Q³ α-cristobalite SiO2(101) surface (4.9 SiOH nm⁻²), band of the O-H stretch of weakly hydrogen-bonded OH bonded to Si (the higher in wavenumber of 2 such; 3 modes per cell) at the reacting site before the step O-H* + SiPh(OMe)3 → O-SiPh(OMe)2* + MeOH, simulation cell of 1.6 nm² by DFT-PBEsol => average bond length for the stretching mode 0.979 Å